DFT results

BaO6SrZr2 (space group Imm2), -1% uniaxial strain parallel to [100]
functional: AM05
electron effective mass: 0.69 m₀

HfRh5 (space group Cmmm), (001) in-plane biaxial strain of -0.5%
functional: r²SCAN
atomic volume: 14.6 Å^3/atom